Calculations on a (110)-oriented surface of ordered AlSb$_{0.5}$P$_{0.5}$ in No. 122 with r2SCAN+rVV10 yield a semilocal EA of 4.00 eV and an IE (semilocal DFT) of 5.41 eV.
With r2SCAN meta-GGA, we obtain for the copper scandium oxide CuScO$_2$ in No. 166 a mass density of 5.42 g cm⁻³ and a cohesive energy of 5.71 eV per atom.
With DD-RSH-CAM with spin-orbit coupling, we obtain for α-Bi$_2$O$_3$ in No. 14 a computed smallest vertical gap relative to the band gap E$_g$, both from DD-RSH-CAM of 0.18 eV.
Calculations on the lutetium aluminum ruthenium oxide Lu$_{17}$Al$_6$RuO$_{36}$ in No. 1 with r2SCAN meta-GGA yield a mass density of 8.57 g cm⁻³, a decomposition energy (negative if stable) of 67 meV atom⁻¹ and a cohesive energy of 6.95 eV per atom.